Zn3HgSi4As8 (P2221, No. 17), (0 2 1)-oriented surface by r2SCAN meta-GGA => surface energy γ 0.73 J m-2
WC-type niobium nitride (P-6m2, No. 187), (10-10)-oriented surface by DFT (PBEsol) => surface energy γ 2.86 J m-2
AlPt8PdCo4Fe2 (P4/mmm, No. 123), (0 0 1)-oriented surface by r2SCAN meta-GGA => surface energy γ 1.71 J m-2
intermetallic SmPt4In (F-43m, No. 216), (3 1 1)-oriented surface by r2SCAN meta-GGA => surface energy γ 1.45 J m-2
La2InGe2 (lanthanum indium germanide) (P4/mbm, No. 127), (3 0 1)-oriented surface by r2SCAN+rVV10 => surface energy γ 1.06 J m-2
indium monotelluride (InTe) (R3m, No. 160), (01-18)-oriented surface by r2SCAN+rVV10 (remark: may be polar) => surface energy γ 0.44 J m-2
ScAsS (P4/nmm, No. 129), (1 1 0)-oriented surface by r2SCAN+rVV10 => surface energy γ 0.83 J m-2
ZnAg2SiSe4 (I-4, No. 82), (1 1 0)-oriented surface by r2SCAN meta-GGA => surface energy γ 0.46 J m-2
intermetallic La2Pt2In (P4/mbm, No. 127), (1 0 0)-oriented surface by r2SCAN+rVV10 => surface energy γ 1.25 J m-2
Sc2SbAs (P4/nmm), (001) surface by r2SCAN meta-GGA => surface energy γ 0.44 J m-2
Li3NbSe4 (Pna21), (210) surface by r2SCAN+rVV10 => surface energy γ 0.32 J m-2
Cu12Bi12EuSr11S36 (Pm, No. 6), (1 1 0)-oriented surface by r2SCAN meta-GGA (remark: perhaps lowered by a distortion) => surface energy γ 0.53 J m-2